First-principles data

Q: What does r2SCAN give for KRh3O6 (space group P63/m)?
A: The ρ is 4.77 g/cm3, the energy relative to competing phases is 63 meV per atom, the cohesive energy E$_{c}$ is 4.50 eV per atom and the N(E$_{F}$) is 0.77 per eV per atom.

Q: What does r2SCAN give for Ti$_{4}$Ru$_{2}$RhBi$_{2}$ (space group No. 139)?
A: The ρ is 9.01 g/cm3, the energy relative to competing phases is 100 meV per atom, the cohesive energy E$_{c}$ is 5.12 eV per atom and the N(E$_{F}$) is 0.44 per eV per atom.

Q: What does r2SCAN give for Rb$_{2}$ZrTi$_{2}$O$_{7}$ (space group No. 11)?
A: The ρ is 4.38 g/cm3, the energy relative to competing phases is 51 meV per atom and the cohesive energy E$_{c}$ is 6.10 eV per atom.

Task: estimate the LDA result for CsRbMo$_{3}$Tc$_{3}$Sb$_{3}$Se$_{3}$ (space group No. 11).
Answer: ρ 6.72 g/cm3 and energy relative to competing phases 64 meV per atom

Task: estimate the r2SCAN result for Ti4Ir2N3 (space group R-3m).
Answer: ρ 9.86 g/cm3, cohesive energy E$_{c}$ 6.66 eV per atom and N(E$_{F}$) 0.389 per eV per atom

Task: estimate the r2SCAN result for Nd$_{2}$Re$_{3}$B$_{6}$ (space group No. 15).
Answer: ρ 11.06 g/cm3, energy relative to competing phases -40 meV per atom and N(E$_{F}$) 0.40 per eV per atom

Q: What does r2SCAN give for Pb$_{2}$MgNb$_{2}$O$_{10}$ (space group No. 136)?
A: The ρ is 6.99 g/cm3, the energy relative to competing phases is 65 meV per atom and the cohesive energy E$_{c}$ is 5.33 eV per atom.

Task: estimate the r2SCAN result for Sr$_{8}$CuCoFe$_{6}$O$_{24}$ (space group No. 221).
Answer: ρ 5.74 g/cm3, energy relative to competing phases 14 meV per atom, cohesive energy E$_{c}$ 5.14 eV per atom and N(E$_{F}$) 0.25 per eV per atom

Q: What does r2SCAN give for Hf3N4 (space group Pnma)?
A: The ρ is 11.97 g/cm3, the energy relative to competing phases is 83 meV per atom and the cohesive energy E$_{c}$ is 7.25 eV per atom.
Experimentally, Hf3N4 (cubic (c-Hf3N4), I-43d) has a density of 13.06 g/cm³.

Task: estimate the r2SCAN result for Ir$_{8}$Zn$_{7}$B$_{2}$ (space group No. 139).
Answer: ρ 15.13 g/cm3, energy relative to competing phases 102 meV per atom, cohesive energy E$_{c}$ 4.85 eV per atom and N(E$_{F}$) 0.25 per eV per atom

Task: estimate the r2SCAN result for Tl$_{2}$CdO$_{2}$ (space group No. 186).
Answer: ρ 9.60 g/cm3, energy relative to competing phases 9 meV per atom and cohesive energy E$_{c}$ 3.08 eV per atom

Q: What does r²SCAN+rVV10 give for RuTeSe (space group No. 148) (nonmagnetic calculation)?
A: The ρ is 8.55 g/cm3 and the cohesive energy E$_{c}$ is 4.38 eV per atom.